hexagonal Ca2Cu2PAs [P-6m2, #187]
functional: HSE06
theoretical E_gap: 0.50 eV

trigonal Hf2MoSiC4 [P3m1, #156], P3m1-ordered, unlike-pair fraction 10%
functional: SOGGA11
remark: doubtful: it includes the strain energy of another functional's geometry
configurational energy relative to the ordered P3m1 structure containing 40% unlike pairs: 2.459 meV atom⁻¹

monoclinic Sn3Si3N8 [Pm, #6]
functional: PBEsol
50th-percentile optical transition energy: 7.317 eV

hexagonal ZnNi5 [P-62m, #189], keeping the MgNi5 lattice
functional: PBEsol
mean nearest-neighbour distance: 2.492 Å
average distance from the Zn site to its 12 nearest neighbors: 2.537 Å

monoclinic La4PTe2Se [P2/m, #10]
functional: MACE-MPA-0 (machine-learned potential)
wavenumber of the lowest-lying optical phonon at the Brillouin zone centre (negative if imaginary): 61.29 1/cm

monoclinic BaAu2SiS3Se [C2, #5], C2-ordered, unlike-pair fraction 50%
functional: PET-OMat-S (machine-learned potential)
E_form: -0.84 eV/atom

orthorhombic Ge5S3Te2 [Immm, #71]
functional: LDA
remark: without LO-TO splitting
ω_max(Γ): 227 1/cm

triclinic C7H6ClNO2 [P-1, #2]
functional: LDA
directionally averaged hole effective mass (harmonic mean): 2.872 mₑ